We ran r²SCAN+D3(BJ) on Ga₇InSe₇S (space group P3m1) (+2.25% shear strain between [1-100] and [0001]) and found that its average nearest-neighbour interatomic distance is 2.457 Å, its smallest first-neighbour distance of sulfur is 2.384 Å and its distance from S to its farthest first-shell neighbor is 2.385 Å. When InAl2P3 (space group I-4m2) (on the lattice of InAl2As3) is calculated with LDA, the average nearest-neighbour interatomic distance is 2.475 Å and the mean bond length between the P site and its 4 nearest neighbours is 2.500 Å.